Compound	System	Theory	Remark	Result
pristine AlN(10-10)	Cl atom (bonded to Al, and to Al of the surface; one of 2 alike) of intact adsorbed AlCl3, coverage 1.08 × 10¹⁴ cm⁻²	r²SCAN+rVV10	at best metastable, as a reacted form is lower	bond length d(Cl-Al) 2.41 angstrom; chlorine–aluminum bond distance to the surface 2.34 angstrom; height relative to the topmost heavy atom of the surface before adsorption 2.1 angstrom
a-SiO2 with CH3 bonded to surface Si at 4.1 groups/nm²	Cl atom (bonded to Al) of intact adsorbed AlMe2Cl, coverage 0.69 × 10¹⁴ cm⁻²	r²SCAN+rVV10	one small patch, and a learned potential made the glass	bond length d(Cl-Al) 2.17 angstrom; height relative to the topmost heavy atom of the surface before adsorption 1.4 angstrom